Calculated properties

The solute Co on the (111) surface of Rh (rhodium metal) (Fm-3m, no. 225) (vicinal (332) face without reconstruction, 12.3 Å terraces separated by close-packed B ledges (triangular microfacets), one Co solute per 8.0 Å of ledge, incorporated in place of an edge Rh atom) was studied in RPBE on rescaled PBEsol geometries, where its magnetic moment of Co equals 2.0 μB.
The solute Co on the (100) surface of Cu (copper) (Fm-3m, no. 225) (unreconstructed vicinal (9 -1 1) surface, steps along [011], terrace width 11.4 Å, one Co per 7.6 Å of step length, Co substituting for a step-edge Cu atom) was studied in LDA on rescaled PBEsol geometries, where its magnetic moment of Co equals 1.4 μB.